Computed values

According to GW (G0W0 from LDA), orthorhombic silver copper oxide (AgCuO) (No. 67) (+2% uniaxial strain along [001]) (remark: doubtful: the step to a band edge, which was taken from another method's bands, may not hold here) has a calculated band gap of 0.93 eV.
According to DFT-r2SCAN, tetragonal zirconium niobium nitride (Zr3NbN4) (No. 123) has a calculated band gap of 0.00 eV.
At the PW91 level, rhombohedral ordered Ge0.75Si0.25 (No. 160) (-3% biaxial strain in the (10-10) plane) (remark: doubtful: the gap is so narrow that the bands may be crossed or inverted) shows a calculated band gap of 0.08 eV.
According to DFT (LDA), Hf2MoTi2N5 (Imm2) has a calculated band gap of 0.00 eV.
According to DFT (LDA), CuAl2B6 (R-3m) has a calculated band gap of 0.00 eV.
According to DFT-PBE, a nanosheet of InGe2SbS5 has a calculated band gap of 0.82 eV.
According to DFT-HSE06, wurtzite AlP (No. 186) (+2% uniaxial strain along [11-20]) has a calculated band gap of 2.38 eV. Experiment gives unstrained AlP (sphalerite, F-43m) a band gap of 2.5 eV (298 K).
According to HSEsol, orthorhombic tantalum vanadium selenide (TaVSe5) (No. 25) has a calculated band gap of 0.86 eV.
According to DFT-PBE, YAlO3 (R-3c) has a calculated band gap of 5.08 eV.
According to DFT-r2SCAN, trigonal hafnium tantalum molybdenum carbide (HfTaMoC3) (No. 164) (-2.25% uniaxial strain along [11-20]) has a calculated band gap of 0.00 eV.
According to WC, tetragonal lutetium zinc lead carbide (Lu6ZnPbC2) (No. 123) has a calculated band gap of 0.00 eV.
At the GW (G0W0 from PBEsol) level, wurtzite MgTe (-3.6% biaxial strain in the (0001) plane) shows a calculated band gap of 3.59 eV. Experimentally, unstrained MgTe (β, wurtzite, P63mc) has a band gap of 3.49 eV (direct).